First-principles data

In2SbBi [P21/m] by PBEsol (remark: doubtful) → density of states N(E) averaged over approximately E_F ± 0.2 eV 0.266 states/eV per atom
YMnAl [P4/nmm], (100) slab, film thickness 10.5 Å by LDA → density of states N(E) averaged over approximately E_F ± 0.2 eV 1.052 states/eV per atom, spin polarization near the Fermi level -21.95 %, max. atomic spin moment m_s 2.490 μB
ordered W0.5Mo0.5N [P3m1], (11-20) slab, film thickness 7.3 Å by LDA → density of states N(E) averaged over approximately E_F ± 0.2 eV 0.473 states/eV per atom
AgCu2AuSn2 [I4mm], (100) slab, film thickness 6.3 Å by PBE (remark: doubtful) → density of states N(E) averaged over approximately E_F ± 0.2 eV 0.409 states/eV per atom
1T-tantalum diselenide, 2D form, 2 layers thick by PBE+D3(BJ) → density of states N(E) averaged over approximately E_F ± 0.2 eV 0.532 states/eV per atom
TiMoN [I41md], (110) slab, film thickness 4.4 Å by PBE → density of states N(E) averaged over approximately E_F ± 0.2 eV 1.018 states/eV per atom
YLuAsBi [R3m] by PBE → density of states N(E) averaged over approximately E_F ± 0.2 eV 0.181 states/eV per atom, average electron speed at the Fermi level 6.594 10⁵ m/s
FeB-type titanium monosilicide [Pnma], (001) slab, film thickness 7.4 Å by PBE → density of states N(E) averaged over approximately E_F ± 0.2 eV 1.013 states/eV per atom
α-Sr2VO4 [I4/mmm] by r²SCAN+rVV10 → density of states N(E) averaged over approximately E_F ± 0.2 eV 0.280 states/eV per atom, spin polarization near the Fermi level 96.79 %, max. atomic spin moment m_s 0.792 μB
WMo [Cmmm], (010) surface, 8.9 Å film by optB86b-vdW → density of states N(E) averaged over approximately E_F ± 0.2 eV 0.802 states/eV per atom
ordered W0.5Mo0.5Si2 [C2/m], (100) slab, film thickness 15.7 Å by optB88-vdW → density of states N(E) averaged over approximately E_F ± 0.2 eV 0.281 states/eV per atom
ordered Ge0.5Si2.5C [R3m], (11-20) slab, film thickness 4.9 Å by PBE+D3(BJ) → density of states N(E) averaged over approximately E_F ± 0.2 eV 0.271 states/eV per atom
MgMnGe, film, in (001) orientation,, ~13 Å thick, outermost Mg replaced by Al by PBEsol (remark: doubtful) → density of states N(E) averaged over approximately E_F ± 0.2 eV 0.556 states/eV per atom, spin polarization near the Fermi level -0.33 %
NbMo2 [Fmmm], (100) slab, film thickness 6.4 Å by r2SCAN (remark: doubtful: the cells may differ in a second way, such as a distortion that only some of them made, so their differences needn't come from the stated change) → density of states N(E) averaged over approximately E_F ± 0.2 eV 1.278 states/eV per atom
orthorhombic PtSi [Pnma] by LDA → density of states N(E) averaged over approximately E_F ± 0.2 eV 0.231 states/eV per atom
alpha-titanium(III) oxide, (0001) slab, film thickness 7.0 Å by LDA → density of states N(E) averaged over approximately E_F ± 0.2 eV 1.238 states/eV per atom
ZrV2N3 [P-3m1], (10-10) surface, 7.8 Å film by PBEsol → density of states N(E) averaged over approximately E_F ± 0.2 eV 0.557 states/eV per atom
molybdenum tetraphosphide (MoP4) [C2/c], (001) slab, film thickness 11.0 Å by PBE → density of states N(E) averaged over approximately E_F ± 0.2 eV 0.323 states/eV per atom
PdCuSn2 [Pnnm], (010) slab, film thickness 10.6 Å by PBE (remark: doubtful) → density of states N(E) averaged over approximately E_F ± 0.2 eV 0.536 states/eV per atom
BaAl4 [I4/mmm], (100) slab, film thickness 9.2 Å by RPBE (remark: doubtful) → density of states N(E) averaged over approximately E_F ± 0.2 eV 0.481 states/eV per atom
vanadium dioxide (VO2), film, in (100) orientation,, thickness t ≈ 9 Å by PBE → density of states N(E) averaged over approximately E_F ± 0.2 eV 0.401 states/eV per atom, spin polarization near the Fermi level 98.47 %, max. atomic spin moment m_s 1.345 μB
MoReSe4 [Cm], 2D form, 2 layers thick by LDA → density of states N(E) averaged over approximately E_F ± 0.2 eV 0.443 states/eV per atom
NiRu [P4/mmm], (110) surface, 7.2 Å film by PBEsol → density of states N(E) averaged over approximately E_F ± 0.2 eV 1.711 states/eV per atom
FeTaN2 [P-6m2], (11-20) slab, film thickness 4.4 Å by PBE → density of states N(E) averaged over approximately E_F ± 0.2 eV 0.603 states/eV per atom, spin polarization near the Fermi level -59.93 %, max. atomic spin moment m_s 3.122 μB